| compound | space group | system | theory | remark | directional harmonic mean hole mass ⟨1/mh*⟩⁻¹ [m0] |
|---|---|---|---|---|---|
| tetragonal TaSbO5 | #107 | - | PBEsol | doubtful | 1.443 |
| hexagonal boron nitride | - | applied [11-20]–[1-100] shear of +1.5% | PBE | doubtful | 0.961 |
| tetragonal BaSnO2 | #129 | - | rev-vdW-DF2 | - | 1.760 |
| ZnSn2O3 | - | free-standing 2D crystal | r2SCAN+rVV10 | - | 7.689 |